First-principles data

When ordered Sc0.75In0.25N (space group Pm-3m, No. 221) is calculated with LAK, the enthalpy of mixing ΔH_mix from the Fm-3m end members ScN and InN is 46.24 meV atom⁻¹.